{"compound": "ScFe4Al8", "space_group": "I4/mmm", "method": "r2SCAN", "ΔEf [eV atom⁻¹]": -0.37}
{"compound": "Rb2CrAgH6", "space_group": "P-3m1", "method": "r2SCAN", "ΔEf [eV atom⁻¹]": -0.15}
{"compound": "PbSe (lead selenide)", "space_group": "R-3c, no. 167", "method": "PBE", "ΔEf [eV atom⁻¹]": -0.47, "experimental value": "PbSe (Fm-3m): formation enthalpy -99.997 kJ/mol"}
{"compound": "Cs2Ag2ZrTe4", "space_group": "C222, no. 21", "method": "r²SCAN+rVV10", "ΔEf [eV atom⁻¹]": -0.94}
{"compound": "Gd2PdCd", "space_group": "Fm-3m", "method": "PBE", "ΔEf [eV atom⁻¹]": -0.54}
{"compound": "CaHgPb", "space_group": "P63mc", "method": "r2SCAN", "ΔEf [eV atom⁻¹]": -0.52}
{"compound": "Li5Al3Mo2O10", "space_group": "Pc, no. 7", "method": "r²SCAN+U", "ΔEf [eV atom⁻¹]": -2.63}
{"compound": "MnFePt2", "space_group": "P4/mmm, no. 123", "method": "r²SCAN+rVV10", "ΔEf [eV atom⁻¹]": -0.50}
{"compound": "CsCoF6", "space_group": "C2/m, no. 12", "method": "r²SCAN+U", "ΔEf [eV atom⁻¹]": -1.98}
{"compound": "Na2ZnTiO4", "space_group": "Pc", "method": "r2SCAN", "ΔEf [eV atom⁻¹]": -2.39}
{"compound": "BaSc2ZrS6", "space_group": "P312, no. 149", "method": "r²SCAN+rVV10", "ΔEf [eV atom⁻¹]": -2.16}
{"compound": "LiNi2ZnH6", "space_group": "P4/mmm", "method": "r2SCAN", "ΔEf [eV atom⁻¹]": -0.06}
{"compound": "LuRhPdBi", "space_group": "F-43m, no. 216", "method": "r2SCAN", "ΔEf [eV atom⁻¹]": -0.63}
{"compound": "Cs2CaYBr6", "space_group": "P-6m2, no. 187", "method": "r²SCAN+rVV10", "ΔEf [eV atom⁻¹]": -2.08}
{"compound": "TlMgBr3", "space_group": "P63/mmc, no. 194", "method": "r2SCAN", "ΔEf [eV atom⁻¹]": -1.40}
{"compound": "WIrB", "space_group": "Pnma, no. 62", "system": "no spin", "method": "PBE", "ΔEf [eV atom⁻¹]": -0.24}